First-principles data

crystal  symmetry  functional  bandwidth of hyperbolic dispersion [eV]  mean imaginary part of the interband dielectric function from 800 to 2500 nm
Ta₈Ir  I4/mmm  r2SCAN meta-GGA  0.00  46
InGa₄Al  C2/m  r2SCAN meta-GGA  0.00  89
Ti4AuGaN2  P-6m2  r2SCAN meta-GGA  0.00  46
Y4As2PTe  P2/m  r2SCAN+rVV10  0.00  0.87
Ca₂Au₄In₃  Cmce  r2SCAN meta-GGA  0.00  55
Y₃Rh₈Sn  R3m  r2SCAN meta-GGA  0.00  60
SmAuBi₂  P4/nmm  r2SCAN+rVV10  0.00  35
Ca₄LaZn₅  P4/mmm  r2SCAN meta-GGA  0.00  31
Mg₇Zn₂In₂  C2/m  r2SCAN meta-GGA  0.00  86
LaMgAu₂Ga  I-4m2  r2SCAN meta-GGA  0.00  37
Y₆Cu₅Zn  Cmmm  r2SCAN meta-GGA  0.00  32
HfTiNbRh  P4mm  r2SCAN meta-GGA  0.00  53
YNi₂Al  Pmma  r2SCAN meta-GGA  0.00  44
YGa₅  Cmmm  r2SCAN meta-GGA  0.00  76
La₄Au₂O  Cmce  r2SCAN meta-GGA  0.00  33
SrScRh₂  P4/mmm  r2SCAN meta-GGA  0.00  28
Hf₂RhIr  Pmmn  r2SCAN meta-GGA  0.00  36
TiMoN₂  P4/mmm  r2SCAN meta-GGA  0.00  58
Pd₇As₂Se₂  C2/m  r2SCAN meta-GGA  0.00  39
Au₃Sn₂Ge₂  C2/m  r2SCAN meta-GGA  0.00  72
La₂PdCu  P2₁/m  r2SCAN meta-GGA  0.00  33
La₃Mg₄  I4/mmm  r2SCAN meta-GGA  0.00  43
MgNi2Zn3  P6/mmm  r2SCAN meta-GGA  0.00  30
Zn11AlSn  C2/m  r2SCAN meta-GGA  0.00  129